P63mc phase of ZnO incorporating 2.6×10²¹ Al atoms per cm³ in place of 6.25% of its Zn atoms, periodic array of neutral dopants, at the undoped r2SCAN lattice, no spin-orbit coupling | TASK on r2SCAN geometries (remark: not checked against measurements) | band velocity relative to the undoped band's (corrected for the array's band folding, at the Fermi surface): 0.99 | spectral weight kept by the unfolded band (at the Fermi surface): 96 % | share of the band on Al (at the Fermi surface): 1.4 % | share of the band on the replaced atom before doping (at the Fermi surface): 2.7 %
gaseous MoCpMe(CO)3⁻, doublet, rearranged, anion of: tricarbonyl(cyclopentadienyl)(methyl)molybdenum | ωB97X-D3(BJ) | zero-point energy: 3.986 eV
K single atom on defective free-standing 1H-WS2 monolayer with one missing W atom, where it lands, in a periodic sheet of 80 atoms | r2SCAN+rVV10 | highest filled level relative to the vacuum (on the atom's side): -4.47 eV | lowest empty level relative to the vacuum (on the atom's side): -4.16 eV
rhombohedral GeTe, K_i | r2SCAN+rVV10 with HSE06 band edges (remark: the carriers may be the host's own; a lower state may be missing; the guest may have taken a host atom's site; a further charge may be stable; this method missed its lab check) | only stable charge: 1 e
wurtzite Al0.67Sc0.33N alloyed with Zn and Hf at 2.08% and 2.08% of the cation sites, respectively, stress-free, one quasi-random Al30Sc16HfZnN48 cell | DFT-r2SCAN | longitudinal sound speed along c at open circuit: 8.45 km/s
reaction W(CO)6(g) + 2 SiH4(g) → WSi2(s) + 6 CO(g) + 4 H2(g), per W(CO)6 consumed | RPBE//rev-vdW-DF2 (remark: this method missed its lab check, putting depositions too far uphill) | electronic reaction energy: 3.49 eV | reaction free energy with each gas at 1 bar (200 °C): -1.28 eV | reaction free energy with each gas at 1 bar (300 °C): -2.17 eV | reaction free energy with each gas at 1 bar (400 °C): -3.07 eV
gas-phase reaction AlH2(CH3CH(CH3)O) → AlH(CH3CH(CH3)O) + H | ωB97M(2)//PBE0-D3(BJ) (remark: not checked against measurements) | reaction enthalpy at 298 K: 355.5 kJ/mol
aqueous Si-O scission with OH⁻ as the etching species (SiF3-OSi(OH)2F cluster for SiO2), 3 further explicit waters, etchant at 1 mol/L, associative path | LC-ωPBE-D3(BJ)/SMD//B3LYP-D4 (remark: this method missed its lab check; the vibrations don't confirm a saddle) | Gibbs energy of the first transition state relative to the separated reactants (Si-O forms, 25 °C): -18.8 kJ/mol